Task: estimate the HSE12s result for Be2CuGaS4 (space group I-42m, #121).
Answer: computed band gap 3.53 eV

Q: What does HSE06 hybrid DFT give for a (101) film of Ca3La4 (about 11 Å thick ({771} on the underlying cubic axes), with Ba for the outermost Ca)?
A: The computed band gap is 0.00 eV.

Q: What does HSE06 hybrid DFT give for a (110)-oriented surface of Zr2Ti2VN5 (space group I4mm, #107) (6.5 Å film)?
A: The computed band gap is 0.00 eV.

Q: What does DFT (PBEsol) give for Au2InAlTe4 (space group I-42m, #121)?
A: The computed band gap is 0.00 eV.

Task: estimate the HSE06 hybrid DFT result for In2B2PSb3 (space group P-4m2, #115) (remark: doubtful).
Answer: computed band gap 0.24 eV

Q: What does HSE06 hybrid DFT give for Ba4Zn6TlGaSn8 (space group I-42m, #121)?
A: The computed band gap is 0.00 eV.

Q: What does HISS give for a (010) film of La2C2O (about 9 Å thick (on the ordered crystal's own axes), with N for the outermost C)?
A: The computed band gap is 0.00 eV.

Task: estimate the DFT (PBEsol) result for a (110)-oriented surface of CsCl-type HfRu (9.1 Å film).
Answer: computed band gap 0.00 eV